Calculated properties

Task: estimate the r2SCAN+rVV10 result for wurtzite-type Al0.75Sc0.25N containing Zr at 6.25% of cation sites and charge-balancing cation vacancies at 2.08% of cation sites ((0001) film at -1% biaxial strain, one quasi-random Al32Sc12Zr3N48 cell, single domain) (remark: not checked against measurements).
Answer: elastic stiffness constant C11 311 GPa, elastic stiffness constant C12 162 GPa, elastic stiffness constant C13 128 GPa, elastic stiffness constant C33 233 GPa and elastic stiffness constant C44 99 GPa

Q: What does r2SCAN give for polar orthorhombic (Pca21) Hf0.5Zr0.5O2 with Sc on 6.25% of the cation sites and compensating vacancies on 1.56% of the O sites ((001) film at -3% biaxial strain, one quasi-random Hf15Zr15Sc2O63 cell, single domain, axis 1 the long one and 3 along the polarization as counted from fluorite) (remark: not checked against measurements)?
A: The elastic stiffness constant C11 is 457 GPa, the elastic stiffness constant C22 is 404 GPa, the elastic stiffness constant C33 is 438 GPa, the elastic stiffness constant C23 is 164 GPa, the elastic stiffness constant C13 is 144 GPa and the elastic stiffness constant C12 is 217 GPa.

Q: What does HSE06 give for Zr-doped o-HfO2 (Pca2₁) at 25% of the cation sites, with the dopants layered in successive adjacent cation planes perpendicular to b (stress-free, Hf24Zr8O64 cell, single domain, axis 1 the long one and 3 along the polarization as counted from fluorite) (remark: not checked against measurements)?
A: The elastic stiffness constant C11 is 378 GPa, the elastic stiffness constant C22 is 420 GPa, the elastic stiffness constant C33 is 412 GPa, the elastic stiffness constant C23 is 133 GPa, the elastic stiffness constant C13 is 107 GPa and the elastic stiffness constant C12 is 144 GPa.

Q: What does LDA give for wurtzite AlN co-doped with Mg (16.7% of cation sites) and Zr (16.7% of cation sites) ((0001) film at 0% biaxial strain, one quasi-random Al32Mg8Zr8N48 cell, single domain) (remark: not checked against measurements)?
A: The elastic stiffness constant C11 is 300 GPa, the elastic stiffness constant C12 is 145 GPa, the elastic stiffness constant C13 is 128 GPa, the elastic stiffness constant C33 is 216 GPa and the elastic stiffness constant C44 is 94 GPa.

Q: What does HSE06 give for Pca2₁ HfO2 with Si on 3.12% and Sn on 3.12% of the cation sites (stress-free, one quasi-random Hf30SiSnO64 cell, single domain, axis 1 the long one and 3 along the polarization as counted from fluorite) (remark: not checked against measurements)?
A: The elastic stiffness constant C11 is 277 GPa, the elastic stiffness constant C22 is 389 GPa, the elastic stiffness constant C33 is 389 GPa, the elastic stiffness constant C23 is 124 GPa, the elastic stiffness constant C13 is 65 GPa and the elastic stiffness constant C12 is 104 GPa.

Task: estimate the r2SCAN+rVV10 result for Pca2₁ HfO2 with Lu on 6.25% and Ta on 6.25% of the cation sites (stress-free, one quasi-random Hf28Lu2Ta2O64 cell, single domain, axis 1 the long one and 3 along the polarization as counted from fluorite) (remark: not checked against measurements).
Answer: elastic stiffness constant C11 401 GPa, elastic stiffness constant C22 412 GPa, elastic stiffness constant C33 399 GPa, elastic stiffness constant C23 133 GPa, elastic stiffness constant C13 118 GPa and elastic stiffness constant C12 155 GPa

Q: What does r2SCAN give for polar orthorhombic (Pca2_1) ZrO2, Sn on 3.12% of cation sites, uncompensated O vacancies on 3.12% of O sites (stress-free, one quasi-random Zr31SnO62 cell, single domain, axis 1 the long one and 3 along the polarization as counted from fluorite) (remark: not checked against measurements)?
A: The elastic stiffness constant C11 is 322 GPa, the elastic stiffness constant C22 is 353 GPa, the elastic stiffness constant C33 is 348 GPa, the elastic stiffness constant C23 is 115 GPa, the elastic stiffness constant C13 is 93 GPa and the elastic stiffness constant C12 is 121 GPa.

Q: What does PBEsol give for w-AlN:Lu with Lu at 8.33% of cation sites ((0001) film at +3% biaxial strain, one quasi-random Al44Lu4N48 cell, single domain) (remark: not checked against measurements)?
A: The elastic stiffness constant C11 is 301 GPa, the elastic stiffness constant C12 is 104 GPa, the elastic stiffness constant C13 is 111 GPa, the elastic stiffness constant C33 is 226 GPa and the elastic stiffness constant C44 is 116 GPa.

Task: estimate the LDA result for polar orthorhombic (Pca21) HfO2 with La on 6.25% of the cation sites and Nb on 6.25% of the cation sites ((001) film at 0% biaxial strain, one quasi-random Hf28La2Nb2O64 cell, single domain, axis 1 the long one and 3 along the polarization as counted from fluorite) (remark: not checked against measurements).
Answer: elastic stiffness constant C11 393 GPa, elastic stiffness constant C22 403 GPa, elastic stiffness constant C33 379 GPa, elastic stiffness constant C23 142 GPa, elastic stiffness constant C13 129 GPa and elastic stiffness constant C12 164 GPa

Q: What does r2SCAN give for wurtzite AlN with Nd on 16.7% of the cation sites (stress-free, one quasi-random Al40Nd8N48 cell, single domain) (remark: not checked against measurements)?
A: The elastic stiffness constant C11 is 300 GPa, the elastic stiffness constant C12 is 131 GPa, the elastic stiffness constant C13 is 107 GPa, the elastic stiffness constant C33 is 309 GPa and the elastic stiffness constant C44 is 86 GPa.

Q: What does LDA give for wurtzite AlN co-doped with Ca (4.17% of cation sites) and Zr (4.17% of cation sites) (stress-free, one quasi-random Al44Ca2Zr2N48 cell, single domain) (remark: not checked against measurements)?
A: The elastic stiffness constant C11 is 355 GPa, the elastic stiffness constant C12 is 145 GPa, the elastic stiffness constant C13 is 121 GPa, the elastic stiffness constant C33 is 313 GPa and the elastic stiffness constant C44 is 105 GPa.

Task: estimate the LDA result for polar orthorhombic (Pca21) HfO2 with Pb on 3.12% of the cation sites and compensating vacancies on 1.56% of the O sites (stress-free, one quasi-random Hf31PbO63 cell, single domain, axis 1 the long one and 3 along the polarization as counted from fluorite) (remark: not checked against measurements).
Answer: elastic stiffness constant C11 408 GPa, elastic stiffness constant C22 385 GPa, elastic stiffness constant C33 380 GPa, elastic stiffness constant C23 128 GPa, elastic stiffness constant C13 125 GPa and elastic stiffness constant C12 158 GPa

Q: What does PBEsol give for wurtzite AlN with Zn on 16.7% of the cation sites and Hf on 16.7% of the cation sites ((0001) film at +1% biaxial strain, one quasi-random Al32Zn8Hf8N48 cell, single domain) (remark: not checked against measurements)?
A: The elastic stiffness constant C11 is 292 GPa, the elastic stiffness constant C12 is 132 GPa, the elastic stiffness constant C13 is 120 GPa, the elastic stiffness constant C33 is 220 GPa and the elastic stiffness constant C44 is 92 GPa.

Q: What does LDA give for polar orthorhombic (Pca21) ZrO2 with Sc on 6.25% of the cation sites and compensating vacancies on 1.56% of the O sites ((111) film at +3% biaxial strain, one quasi-random Zr30Sc2O63 cell, single domain, axis 1 the long one and 3 along the polarization as counted from fluorite) (remark: not checked against measurements)?
A: The elastic stiffness constant C11 is 287 GPa, the elastic stiffness constant C22 is 365 GPa, the elastic stiffness constant C33 is 375 GPa, the elastic stiffness constant C23 is 112 GPa, the elastic stiffness constant C13 is 86 GPa and the elastic stiffness constant C12 is 108 GPa.

Q: What does HSE06 give for wurtzite GaN with Y on 50% of the cation sites (stress-free, one quasi-random Ga24Y24N48 cell, single domain) (remark: not checked against measurements)?
A: The elastic stiffness constant C11 is 187 GPa, the elastic stiffness constant C12 is 116 GPa, the elastic stiffness constant C13 is 113 GPa, the elastic stiffness constant C33 is 161 GPa and the elastic stiffness constant C44 is 69 GPa.

Task: estimate the r2SCAN+rVV10 result for polar orthorhombic (Pca21) ZrO2 with Ba on 3.12% of the cation sites and compensating vacancies on 1.56% of the O sites ((001) film at +3% biaxial strain, one quasi-random Zr31BaO63 cell, single domain, axis 1 the long one and 3 along the polarization as counted from fluorite) (remark: not checked against measurements).
Answer: elastic stiffness constant C11 129 GPa, elastic stiffness constant C22 300 GPa, elastic stiffness constant C33 306 GPa, elastic stiffness constant C23 88 GPa, elastic stiffness constant C13 34 GPa and elastic stiffness constant C12 11 GPa